We ran r2SCAN on a neutral Ag vacancy defect (16-fold site) in intermetallic Pt7Ag6 (No. 166) (cell size N_atoms = 52) and found that its density of electronic states g(E) within roughly 0.4 eV on either side of the Fermi level is 0.479 states/eV per atom.
When MnIrPt2 (P4/mmm) is calculated with OFR2, the density of electronic states g(E) within roughly 0.4 eV on either side of the Fermi level is 0.858 states/eV per atom and the maximum local spin moment is 3.668 μB.